DFT results

With r²SCAN, we obtain for Co2 Cu2 S5 Sn1 [C2] a density of 4.58 g/cm³, an energy above competing phases of 4 meV/atom and a cohesive energy of 4.00 eV/atom. With r²SCAN, we obtain for Ge4 U5 [P6_3/mcm] a density of 11.81 g/cm³, an energy above competing phases of -33 meV/atom, a cohesive energy of 5.14 eV/atom and a states at Fermi level of 0.85 per eV per atom.